Simulation summary

Task: estimate the r2SCAN on HSE06 geometries result for the Zn–Sb complex (ZnSi–SbSi) in Si (charge 0, spin 1/2, about Cs symmetry, nucleus: Si with 4 Si at 2.36 to 2.37 Å, 2.36 Å from the atom with the most spin, mean of 2 alike) (remark: probably depends on the cell's size).
Answer: net spin on the atom (in its Voronoi cell) 0.031 electrons